DFT results

crystal, space group, functional, states at Fermi level with spin-orbit coupling [per eV per atom]
Al2Pd3PtY2, P3m1, DFT (r2SCAN), 0.52